Calculated properties

crystal  space group  case  functional  remark  result
Ni3Fe3CoMn  I4mm  -  HSE06  -  electronic density of states near the Fermi level (within about 0.4 eV) 0.290 states/eV per atom; spin polarisation near the Fermi level -27.17 %; maximum site-projected spin moment 3.890 μ_B
Ni2PtMo  Pnma  Mo_Ni⁰ (site 2 of 2), 32-atom cell, from the pure elements  BEEF-vdW  doubtful: it includes the strain energy of another functional's geometry  formation energy 0.79 eV
Cd2OSe (110)  Cmc21  3.6 Å film  LDA  -  E_vac − E_VBM 5.81 eV
Zn2Cd2Se3Te (11-20)  R3m  10.5 Å film  r²SCAN  -  E_vac − E_VBM 5.70 eV
Pd2ZrSi2  I4/mmm  -  optPBE-vdW  -  electronic density of states near the Fermi level (within about 0.4 eV) 0.520 states/eV per atom
VNb2TaN4 (11-20)  P-6m2  7.2 Å film  EV93  -  net magnetization 0.18 μ_B/atom
Ge3Si11C2  P1  P substituting for C (next to 4 Si), 1 in 4  GFN1-xTB (tight binding)  -  electronic density of states near the Fermi level (within about 0.4 eV) 0.178 states/eV per atom
AlGaInP3  P21  P_Ga⁰, 24-atom cell, from the pure elements  HSE06  doubtful: it includes the strain energy of another functional's geometry  formation energy 3.03 eV
NaPSe3  P-1  (100) surface, 5.9 Å film  GGA-PBEsol  -  surface energy γ 0.14 J m⁻²
Ga2PSb  -  (010) surface slab, about 7 Å thick ({11-20} on the underlying hexagonal axes)  MGGAC  doubtful  electronic density of states near the Fermi level (within about 0.2 eV) 0.366 states/eV per atom
Pb6S5Te  C2/m  -  GGA-PBEsol  -  computed VBM–CBM gap 0.23 eV
In4Sb4Se3S  Cm  -  r2SCAN+rVV10  doubtful: it includes the strain energy of another functional's geometry  enthalpy of mixing ΔH_mix from the Pm end members InSbSe and InSbS -0.419 meV/atom